[HSE06] Mg3RhAg2(10-10) slab (P-3m1), thickness t = 11.8 Å (remark: doubtful: it includes the strain energy of another functional's geometry): surface energy = 1.23 J/m2